crystal	case	theory	remark	result
OH-terminated α-Al₂O₃(0001) with a bridging-OH coverage of 15.3 per nm²	reaction (O)2Al(OiPr)* + H2O → (O)2Al(OH)* + iPrOH (co-reactant's ligand exchange; following O-H* + AlMe2(OiPr) → O-AlMe(OiPr)* + CH4 and then O-H* + O-AlMe(OiPr)* → (O)2Al(OiPr)* + CH4; the grafted Al is bonded to two O and one OH of the surface), periodic surface cell, 1.37 nm²	transition-state theory on RPBE//r²SCAN+rVV10	r2SCAN+rVV10 missed its lab check on barriers	log10 k (s⁻¹) for barrier crossing from the adsorbed state, 300 °C 6.2
Si(110):H with one H per top Si	etch step (*Si)(*SiH)2SiI + I(g) → (*SiH)2SiI2 + *Si• (I• breaking the Si-Si back bond), 1.25 nm^2 surface supercell	transition-state theory on rev-vdW-DF2//r²SCAN+rVV10	r2SCAN+rVV10 missed its lab check on barriers; semilocal DFT tends to lower or remove radicals' barriers	log10 k (k in s⁻¹) at 25 °C, starting from the adsorbed state 2.2; log10 k (k in s⁻¹) at 250 °C, starting from the adsorbed state 6.8; log10 k (k in s⁻¹) at 600 °C, starting from the adsorbed state 9.3
SiO₂(101) surface (α-cristobalite) bearing 4.9 OH/nm² as single silanols	reaction O-Co(iPr-amd)* + N2H4 → O-Co(NHNH2)* + HiPr-amd (co-reactant's ligand exchange; following O-H* + Co(iPr-amd)2 → O-Co(iPr-amd)* + HiPr-amd; the grafted Co is bonded to one O and one OH of the surface; iPr-amd = N,N'-diisopropylacetamidinato), periodic surface cell, 1.63 nm²	transition-state theory on ωB97M-V//r²SCAN+rVV10	r2SCAN+rVV10 missed its lab check on barriers; the products lie above the transition state; the reference surface isn't in its lowest form; the reference surface relaxed to a lower form	log10 k (s⁻¹) for barrier crossing from the adsorbed state, 100 °C 6.5; log10 k (s⁻¹) for barrier crossing from the adsorbed state, 200 °C 7.8; log10 k (s⁻¹) for barrier crossing from the adsorbed state, 300 °C 8.7; log10 k (s⁻¹) for barrier crossing from the adsorbed state, 400 °C 9.3